As$_{2}$CrCuSr in I$\bar{4}$m2, no. 119
functional: DFT (r2SCAN)
volume-normalized absorption cross section of a small nanosphere in water (400–700 nm): 12 μm²/μm³
volume-normalized absorption cross section of a small nanosphere in water (700–1350 nm): 11 μm²/μm³

GeS$_{2}$Y$_{3}$ in P$\bar{3}$m1, no. 164
functional: DFT (r2SCAN)
volume-normalized absorption cross section of a small nanosphere in water (400–700 nm): 20 μm²/μm³
volume-normalized absorption cross section of a small nanosphere in water (700–1350 nm): 13 μm²/μm³

Mg$_{2}$Pd$_{2}$Sn in Immm, no. 71
functional: DFT (r2SCAN)
volume-normalized absorption cross section of a small nanosphere in water (400–700 nm): 20 μm²/μm³
volume-normalized absorption cross section of a small nanosphere in water (700–1350 nm): 6.1 μm²/μm³

Au$_{2}$PtSr$_{2}$ in C2/m, no. 12
functional: DFT (r2SCAN)
volume-normalized absorption cross section of a small nanosphere in water (400–700 nm): 19 μm²/μm³
volume-normalized absorption cross section of a small nanosphere in water (700–1350 nm): 10 μm²/μm³

BiCaPd$_{6}$ in P4/mmm, no. 123
functional: DFT (r2SCAN)
volume-normalized absorption cross section of a small nanosphere in water (400–700 nm): 17 μm²/μm³
volume-normalized absorption cross section of a small nanosphere in water (700–1350 nm): 3.8 μm²/μm³

AlTaTi$_{2}$ in Cmcm, no. 63
functional: DFT (r2SCAN)
volume-normalized absorption cross section of a small nanosphere in water (400–700 nm): 12 μm²/μm³
volume-normalized absorption cross section of a small nanosphere in water (700–1350 nm): 5.1 μm²/μm³

Mg14GaAl in P-6m2
functional: DFT (r2SCAN)
volume-normalized absorption cross section of a small nanosphere in water (400–700 nm): 4.7 μm²/μm³
volume-normalized absorption cross section of a small nanosphere in water (700–1350 nm): 1.3 μm²/μm³

Y2Ni3 in Immm
functional: DFT (r2SCAN)
volume-normalized absorption cross section of a small nanosphere in water (400–700 nm): 15 μm²/μm³
volume-normalized absorption cross section of a small nanosphere in water (700–1350 nm): 5.0 μm²/μm³

F$_{2}$HgIn$_{2}$ in I4/mmm, no. 139
functional: DFT (r2SCAN)
volume-normalized absorption cross section of a small nanosphere in water (400–700 nm): 6.5 μm²/μm³
volume-normalized absorption cross section of a small nanosphere in water (700–1350 nm): 0.38 μm²/μm³

La$_{8}$OP$_{3}$Se$_{4}$ in R$\bar{3}$m, no. 166
functional: r2SCAN+rVV10
volume-normalized absorption cross section of a small nanosphere in water (400–700 nm): 9.8 μm²/μm³
volume-normalized absorption cross section of a small nanosphere in water (700–1350 nm): 26 μm²/μm³

Pd$_{2}$Sc$_{2}$Si in C2/c, no. 15
functional: DFT (r2SCAN)
volume-normalized absorption cross section of a small nanosphere in water (400–700 nm): 19 μm²/μm³
volume-normalized absorption cross section of a small nanosphere in water (700–1350 nm): 4.9 μm²/μm³

Te in R-3m
functional: r2SCAN+rVV10
volume-normalized absorption cross section of a small nanosphere in water (400–700 nm): 1.5 μm²/μm³
volume-normalized absorption cross section of a small nanosphere in water (700–1350 nm): 0.24 μm²/μm³